First-principles data

Within r2SCAN+D3(BJ), the (11-20) surface of HfCaN2 in R-3m (11.4 Å thick layer) is found to have a surface energy per unit area of 2.59 J/m².

MoHfCN in P31m was studied in BEEF-vdW, where its density of states within about 0.4 eV of the Fermi energy equals 0.438 states/eV per atom.

Within GGA-PBEsol, Zr5Se5O3 in Cm (remark: doubtful: the cell and its end members may not have kept one structure) is found to have a mixing energy relative to Zr5O8 and Zr5Se8 in the R-3m structure of 27.75 meV/atom.

Within r²SCAN, the (1 1 0) surface of Ru3Ti2Y in P4/mmm (8.8 Å thick layer) is found to have a surface energy per unit area of 2.11 J/m².

Germanium-site indium (site 6 of 9) in ordered Ge0.5625Si0.4375 in P3m1 (1 out of 27) was studied in r²SCAN, where its lattice parameter along the a axis equals 3.927 angstrom, its unit-cell parameter c equals 25.95 angstrom, its avg. dopant–NN distance (4 neighbors) equals 2.556 angstrom and its volumetric strain based on volume per atom equals 0.779 %.

Pd6NiAg2Sn3 in C2/m was studied in GGA-PBEsol, where its volume equals 15.8 Å³ per atom.

InV2 in I4/mmm was studied in PET-OMAD-S (machine-learned potential), where its isotropic shear modulus μ (Hill approximation) equals 68.94 GPa, its isotropic Young's modulus in the Voigt–Reuss–Hill (VRH) scheme equals 177.1 GPa, its stiffness matrix element C11 equals 204.3 GPa, its stiffness matrix element C12 equals 133.3 GPa, its stiffness matrix element C13 equals 87.77 GPa and its stiffness matrix element C33 equals 208.4 GPa.

Iridium-site platinum (next to 1 Co and 6 La) in AuCoIr2La6 in R3 (1 out of 6) was studied in AM05 (remark: doubtful: it includes the strain energy of another functional's geometry), where its energy of substitution equals -0.62 eV.

Within GGA-PBEsol, a (110) slab of Al2Pd (about 15 Å thick, with cadmium in place of the outermost aluminum) (remark: doubtful) is found to have a density of states within about 0.2 eV of the Fermi energy of 0.420 states/eV per atom.

The (11-20) surface of La2NiTiO6 in R-3 (11.1 Å film) was studied in PBEsol+DMFT (remark: not the ground state), where its calculated VBM–CBM gap equals 2.98 eV.

Within DD-r2SCANH, a neutral vacancy on the phosphorus sublattice (site 3 of 7) in Al3GaIn3P7 in Cm (42-atom supercell) (remark: doubtful) is found to have a calculated widest gap in the density of states around EF of 0.331 eV and a M_tot per cell of 1 μ_B.

Oxygen-site phosphorus (5-fold site) in BaO3 in Aea2 (16.7% P substitution) was studied in TASK, where its M_tot per cell equals 1 μ_B and its largest on-site spin moment equals 0.256 μ_B.

Antimony-site lead in SbAs3Te6 in P21/m (1 out of 4) was studied in HSE06+D3(BJ), where its calculated widest gap in the density of states around EF equals 0.690 eV and its calculated energy of the lowest unoccupied state relative to the highest occupied state equals 0.000 eV.

The (1 0 0) surface of Ni8Nb in I4/mmm (11.2 Å thick layer) was studied in HSE (remark: doubtful: it includes the strain energy of another functional's geometry), where its surface energy per unit area equals 1.57 J/m².

A 2D sheet of ZnSnSSe in P3m1 (thickness 1 layer) was studied in HISS (remark: doubtful), where its effective mass of electrons equals 0.57 m_e.

Within HSE, a neutral vacancy on the aluminum sublattice (12-fold site) in Al3Co3NbTa in P4mm (32-atom supercell, referenced to the pure elements) (remark: doubtful: it includes the strain energy of another functional's geometry) is found to have a defect formation enthalpy ΔHf of 2.44 eV.

Se substituting for B in Pt3B in P6322 (1 in 6) was studied in optPBE-vdW, where its density of states within about 0.4 eV of the Fermi energy equals 0.540 states/eV per atom.

Within GGA-PBEsol, the (11-20) surface of Ce2O2S in P-3m1 (3.9 Å thick layer) is found to have a density of states within about 0.2 eV of the Fermi energy of 2.767 states/eV per atom, an electron spin polarization in an energy window around EF of 97.66 % and a largest on-site spin moment of 0.773 μ_B.

Within r²SCAN, barium-site cesium in AuSrBa2 in P4/mmm (1 out of 16) is found to have a density of states within about 0.4 eV of the Fermi energy of 1.003 states/eV per atom.

Within HISS+SOC, the (1 0 0) surface of SnSrLi2Se4 in I-42m (10.5 Å thick layer) is found to have a calculated minimum direct band gap of 3.223 eV.

Neutral antisite molybdenum on the tantalum sublattice in Pt2Co4MoTa in Amm2 (32-atom supercell) was studied in r2SCAN+rVV10, where its density of states within about 0.4 eV of the Fermi energy equals 0.587 states/eV per atom, its electron spin polarization in an energy window around EF equals 14.00 %, its M_tot per cell equals 15.87 μ_B and its largest on-site spin moment equals 1.311 μ_B.

Within r²SCAN, the (110) surface of LaY4Al5 in P4/mmm (10.2 Å film) is found to have a calculated VBM–CBM gap of 0.00 eV.

Pd9V2Y in P4/mmm was studied in PBEsol+DMFT, where its largest long-lived d-shell local moment in the paramagnetic state equals 1.625 μ_B and its maximum instantaneous local moment of a d shell equals 2.403 μ_B.

Within HSE, neutral antisite cadmium on the potassium sublattice (6-fold site) in SnCd3K2P4 in P1 (30-atom supercell) is found to have a calculated energy of the lowest unoccupied state relative to the highest occupied state of 0.000 eV.